DFT results

Ti substituting for Al at the (112)[1-10] symmetric tilt grain boundary in θ-CuAl2 (solute coverage 1.21 atoms/nm²) was studied in RPBE (remark: not checked against measurements; may include another fault beside the boundary; a lower structure may exist), where its ΔE_seg, most stable site, referenced to the like site in bulk CuAl2 (negative for binding) equals -0.43 eV.